Calculated properties

tetragonal Ta2MoCo9 [P4/mmm] by r²SCAN → ρλ figure of merit along the worst transport axis 22.6 ×10⁻¹⁶ Ω m², transport spin polarisation -29 %
hexagonal La2BiAs [P6_3/mmc] by r2SCAN+rVV10 → ρλ figure of merit along the worst transport axis 174 ×10⁻¹⁶ Ω m²
hexagonal NbCrAlC [P6_3mc] by r²SCAN → ρλ figure of merit along the worst transport axis 55.2 ×10⁻¹⁶ Ω m²
Fe3Sb(PO4)6 [R3] by r2SCAN+U → ρλ figure of merit along the worst transport axis 339 ×10⁻¹⁶ Ω m², transport spin polarisation -100 %